DFT results

Q: What does WC give for SrMnBi<sub>2</sub> in I-4m2, tetragonal (at 1.5 GPa)?
A: The net magnetic moment is 0.0 μB/atom.

Task: estimate the PBEsol result for Nb<sub>4</sub>Mo<sub>3</sub>Co<sub>2</sub> in P-3m1, trigonal (remark: without LO-TO splitting).
Answer: highest zone-center phonon frequency 231 cm-1

Task: estimate the HSE06 result for Rh<sub>2</sub>GeAs in Pmc2<sub>1</sub>, orthorhombic.
Answer: formation energy -0.8 eV/atom

Task: estimate the r2SCAN result for WFeCo6 in I4/mmm (on the lattice of WFeIr6).
Answer: net magnetic moment 1.3 μB/atom